DFT results

r2SCAN+rVV10 run on Fm-3m LaS(100) on F-43m ZnS(100), fit 2 (remark: this method failed a lab check: work of separation) finished: interface separation energy = 0.949 J/m2
r2SCAN+rVV10 run on cubic RbAu(110)/hexagonal CdS(11-20) interface finished: interface separation energy = 0.609 J/m2, shortest nearest-neighbour distance across the interface = 2.70 Å, interface dipole potential = -2.28 eV
r2SCAN+rVV10 with HSE06 band edges run on tetragonal Nb5Se4(110)/tetragonal AgInSe2(110) interface (remark: this method failed a lab check: a barrier's change between two metals on one substrate) finished: Ec − EF at the interface = -0.0633 eV, EF − Ev at the interface = 0.946 eV
r2SCAN+rVV10 run on rhombohedral RhF3(01-12)/rhombohedral Al2O3(01-12) interface finished: interface separation energy = 1.77 J/m2, shortest nearest-neighbour distance across the interface = 1.72 Å, interface dipole potential = 2.19 eV